Calculated properties

| formula | system | theory | remark | result |
|---|---|---|---|---|
| amorphous SiO₂ bearing 4.1 fluorine atoms per square nanometer | surface O atom (bonded to Si, and to O of the adsorbate; 2.0 Å below the adsorbate-free surface's top heavy atom) beside adsorbed atomic O, areal coverage of 0.69 per square nanometer | r2SCAN ΔSCF on r2SCAN+rVV10 geometries | its lab check passed, but had no case like this; one small patch, and a learned potential made the glass; the surface is metastable, as it has a lower form; a bond of the surface opens | initial-state term of ΔE_B(O 1s) relative to the substrate line 1.11 eV |
| bare monoclinic-phase ZrO₂ (1̄11) substrate | O atom (bonded to C, and to Zr of the surface; O-C 1.19 Å, O-surface Zr 2.37 Å) of intact adsorbed CoCp(CO)2, areal coverage of 0.75 per square nanometer | r2SCAN ΔSCF on r2SCAN+rVV10 geometries | not checked against measurements | initial-state part of the O 1s shift (relative to O bonded to C in gaseous CoCp(CO)2) 0.42 eV |